NaPaSe2S (#63) by HSE → calculated E_gap 2.21 eV
HfTa4Nb3 (#123) by r²SCAN → calculated E_gap 0.00 eV
Sr4BiSbO (#107) by GW (G0W0@r²SCAN) → calculated E_gap 2.01 eV
RbAg2Be2F7 (#155) by HSE → calculated E_gap 4.30 eV
Zr2TiRh4As4 (#6) by HSE → calculated E_gap 0.00 eV
CaSn4Te5 (#139) by HSE → calculated E_gap 0.53 eV
BaLa2In2Se7 (#55) by HSE → calculated E_gap 1.54 eV
C5H5N5O (P21/c) by r²SCAN+rVV10 → calculated E_gap 3.53 eV
Y2Pt6CuB (R-3m) by r²SCAN → calculated E_gap 0.00 eV
Ba2CoSi2O7 (C2/c) by HSE → calculated E_gap 4.74 eV
AgAuSe2 (#12) by HSE → calculated E_gap 0.00 eV
Cu3OsCl8 (C222) by r²SCAN → calculated E_gap 0.00 eV
Ba6N3Te (#11) by HSE → calculated E_gap 0.00 eV
VAsO4 (P21/c) by HSE → calculated E_gap 2.99 eV
Ba2MnZrS5 (#36) by HSE → calculated E_gap 1.67 eV
C40 chromium disilicide by GW (G0W0@r²SCAN) → calculated E_gap 0.53 eV; vs experiment: band gap = 0.36 eV (single crystal, indirect, optical)